DFT results

According to r2SCAN, PbB₂Se₄ (I422) (remark: no self-trapped carrier was found) has a hole self-trapping energy of 0.00 eV. At the an optimally tuned hybrid with spin-orbit coupling level, Cd2SnGeP4 (I-4) shows a calculated band gap of 1.40 eV.